AuAg2 in I4/mmm, neutral Ag-on-Au antisite, 27-atom cell by r2SCAN → density of states within about 0.4 eV of the Fermi energy 0.270 states/eV per atom
Ga2Al3N4P in R3m, neutral Al vacancy (site 2 of 3), 30-atom cell by LDA → density of states within about 0.4 eV of the Fermi energy 0.071 states/eV per atom
Au4YCa3 in Im-3m by vdW-DF3-opt1 → density of states within about 0.4 eV of the Fermi energy 0.631 states/eV per atom
V5Ga2Si in Fmmm by r2SCAN+SOC → density of states within about 0.4 eV of the Fermi energy 0.554 states/eV per atom
Ti2CN in P3m1 by r2SCAN+SOC → density of states within about 0.4 eV of the Fermi energy 0.303 states/eV per atom
Al3RhTa2 in P6_3/mmc, Sc-on-Ta substitution (Sc_Ta), sublattice concentration 1/12 by HSE06 → density of states within about 0.4 eV of the Fermi energy 0.447 states/eV per atom
ZrY2N3 in I4/mmm, La-on-Y substitution (La_Y), sublattice concentration 1/10 by r2SCAN → density of states within about 0.4 eV of the Fermi energy 0.191 states/eV per atom
Al5AgTi4 in P4/mmm by HISS → density of states within about 0.4 eV of the Fermi energy 0.418 states/eV per atom
IrY4Si7 in Cmmm, closely spaced dopants by PBEsol → density of states within about 0.4 eV of the Fermi energy 0.426 states/eV per atom
NiPt4Fe4Mn in P4mm, Ru-on-Fe substitution (Ru_Fe) (site 2 of 4), 25% Ru doping by LDA (remark: not the ground state) → density of states within about 0.4 eV of the Fermi energy 1.158 states/eV per atom, spin polarization ratio near the Fermi energy -21.54 %, M_tot per cell 13.06 Bohr magnetons, maximum spin magnetic moment on a single atom 3.308 Bohr magnetons
BiPd2 in P-62m by PBEsol → density of states within about 0.4 eV of the Fermi energy 0.478 states/eV per atom
W7Nb in R-3m, neutral W on the Nb site (W_Nb), supercell of 32 atoms by HISS → density of states within about 0.4 eV of the Fermi energy 0.257 states/eV per atom